Computed values

Q: What does r²SCAN+rVV10 give for the reaction SiH3CH3(g) → SiH2CH3* + H* (dissociative adsorption; SiH2CH3 goes to the Si rest atom and H to the Si adatom) at an adatom and the nearest rest atom (bare Si and bare Si) on clean Si(111)-(2×2) adatom reconstruction (surface cell area 1.54 nm²)?
A: The length of the new Si-Si bond in the product is 2.35 Å and the length of the new H-Si bond in the product is 1.50 Å.